{"formula": "tetragonal CdHg2Zn2Se5", "sg": "I-4m2, tetragonal", "xc": "GGA-PBEsol", "bulk modulus [GPa]": 56}
{"formula": "Al2Te5", "sg": "I4/m", "xc": "r²SCAN", "bulk modulus [GPa]": 14}
{"formula": "monoclinic MoCl4", "sg": "C2/m, monoclinic", "xc": "r²SCAN+rVV10", "bulk modulus [GPa]": 22}
{"formula": "orthorhombic YCo2AlC", "sg": "Cmcm, orthorhombic", "xc": "PET-OMat-S (machine-learned potential)", "bulk modulus [GPa]": 139}
{"formula": "triclinic Pt2Te2Se5S3", "sg": "P1, triclinic", "xc": "r²SCAN+D3(BJ)", "bulk modulus [GPa]": 31}
{"formula": "orthorhombic MgCd2Y3Au2Ag", "sg": "Amm2, orthorhombic", "xc": "GGA-PBEsol", "bulk modulus [GPa]": 82}
{"formula": "tetragonal AgCuTeO", "sg": "P4/nmm, tetragonal", "xc": "MACE-MPA-0 (machine-learned potential)", "bulk modulus [GPa]": 46}
{"formula": "Zr2ScIr6Co3", "sg": "C2/m", "xc": "GGA-PBEsol", "bulk modulus [GPa]": 254}
{"formula": "cubic Zr12In2BiSb", "sg": "Fm-3, cubic", "xc": "PET-OMAD-S (machine-learned potential)", "bulk modulus [GPa]": 96}
{"formula": "monoclinic NbMo2Al8", "sg": "C2/m, monoclinic", "xc": "SevenNet-0 (machine-learned potential)", "bulk modulus [GPa]": 150}
{"formula": "rhombohedral BaRhPd2Ga4", "sg": "R-3m, rhombohedral", "xc": "GGA-PBEsol", "bulk modulus [GPa]": 84}
{"formula": "tetragonal ordered Si0.75Ge0.25S2", "sg": "I-42m, tetragonal", "xc": "MACE-MPA-0+D3(BJ) (machine-learned potential)", "bulk modulus [GPa]": 27}
{"formula": "V5InB2", "sg": "Immm", "xc": "GGA-PBEsol", "bulk modulus [GPa]": 180}
{"formula": "orthorhombic Mg2CdSe2Te", "sg": "Cmc21, orthorhombic", "xc": "PET-OMAD-S (machine-learned potential)", "bulk modulus [GPa]": 43}
{"formula": "trigonal Li2Nb2Se3S", "sg": "P3m1, trigonal", "xc": "GGA-PBEsol", "bulk modulus [GPa]": 76}
{"formula": "monoclinic Hf2ZrTiSe8", "sg": "C2/m, monoclinic", "xc": "rVV10", "bulk modulus [GPa]": 35}
{"formula": "cubic TaRhCoZn", "sg": "F-43m, cubic", "xc": "PET-OMat-S (machine-learned potential)", "remark": "doubtful: the cell is unstable against strain in DFT", "bulk modulus [GPa]": 197}
{"formula": "monoclinic Co2NiIr2Al5", "sg": "Cm, monoclinic", "xc": "MACE-MPA-0 (machine-learned potential)", "bulk modulus [GPa]": 203}
{"formula": "rhombohedral SrPbScBiO6", "sg": "R3, rhombohedral", "xc": "r²SCAN", "bulk modulus [GPa]": 129}
{"formula": "TiMo2NbC4", "sg": "C2/m", "xc": "PET-OMAD-S (machine-learned potential)", "bulk modulus [GPa]": 293}
{"formula": "orthorhombic TaMoRhCo", "sg": "Fmmm, orthorhombic", "xc": "r²SCAN", "bulk modulus [GPa]": 263}
{"formula": "rhombohedral KPtF6", "sg": "R-3m, rhombohedral", "xc": "SevenNet-l3i5 (machine-learned potential)", "bulk modulus [GPa]": 18}
{"formula": "cubic HfZr3Co4Ni4In4", "sg": "P-43m, cubic", "xc": "SevenNet-l3i5 (machine-learned potential)", "bulk modulus [GPa]": 141}
{"formula": "hexagonal La3Rh2In3", "sg": "P-62m, hexagonal", "xc": "SevenNet-0 (machine-learned potential)", "bulk modulus [GPa]": 65}
{"formula": "BeHg4Se5", "sg": "I-4", "xc": "GGA-PBEsol", "bulk modulus [GPa]": 56}
{"formula": "orthorhombic Rb2TiF5", "sg": "Immm, orthorhombic", "xc": "SevenNet-l3i5 (machine-learned potential)", "bulk modulus [GPa]": 33}
{"formula": "monoclinic HfAu5", "sg": "C2/m, monoclinic", "xc": "PET-OMAD-S (machine-learned potential)", "bulk modulus [GPa]": 155}
{"formula": "tetragonal CuCd2AlSe4", "sg": "I-4, tetragonal", "xc": "MACE-MPA-0 (machine-learned potential)", "bulk modulus [GPa]": 49}
{"formula": "tetragonal Mg2PbSiP4", "sg": "I-4, tetragonal", "xc": "GGA-PBEsol", "bulk modulus [GPa]": 63}
{"formula": "tetragonal Ti5Ru3", "sg": "P4/mmm, tetragonal", "xc": "PET-MAD-S 1.6 (machine-learned potential)", "bulk modulus [GPa]": 138}
{"formula": "tetragonal TiNb2Cu", "sg": "P4mm, tetragonal", "xc": "GGA-PBEsol", "bulk modulus [GPa]": 156}
{"formula": "orthorhombic Ta5Rh", "sg": "Cmmm, orthorhombic", "xc": "PET-MAD-S 1.6 (machine-learned potential)", "bulk modulus [GPa]": 171}